Computed values

Al2GaIn2Pt in #115
functional: r2SCAN
incompressibility: 83 GPa

BiLa2O4SbTe2 in #38
functional: PBEsol
incompressibility: 73 GPa

Mo2Ru5W in #42
functional: PET-OMat-S (machine-learned potential)
incompressibility: 274 GPa

As2Se4Sr in #1
functional: PBEsol
incompressibility: 19 GPa

LiS2Y in #166
functional: HSE06
incompressibility: 51 GPa

Ag6Au7 in #166
functional: EAM (force field)
incompressibility: 124 GPa

BiLaY in #129
functional: PET-MAD-S 1.6 (machine-learned potential)
incompressibility: 57 GPa

Co8Fe2Ni5Pd in #8
functional: EAM (force field)
incompressibility: 167 GPa

Ge6S3Se2Te in #8
functional: PBEsol
incompressibility: 31 GPa

Zr6Fe7 in R-3m
functional: EAM (force field)
incompressibility: 177 GPa

Cr3Co in Cmcm
functional: PBEsol
remark: doubtful
incompressibility: 245 GPa

Au3Cu3Ga in P63/m
functional: PET-OMat-S (machine-learned potential)
incompressibility: 129 GPa